DFT results

- Al on In's site with added H near the interface of amorphous HfO2 on amorphous In2O3, 3.0 Å into the amorphous In2O3 from interface 1: HSE06 (remark: one site in one model; a metastable level; the glass itself may hold the carrier; this method missed its lab check) transition level above valence band of amorphous In2O3 (+2/+1) 0.81 eV